DFT results

crystal & symmetry & case & functional & result \\
\hline
Co3FeSi4 & R3 & - & SevenNet-l3i5 (machine-learned potential) & E_f -0.61 eV per atom \\
ordered In0.5Ga0.5N & R-3m & under an applied pressure of 4 GPa & PBEsol & volume per atom 10.8 Å3/atom \\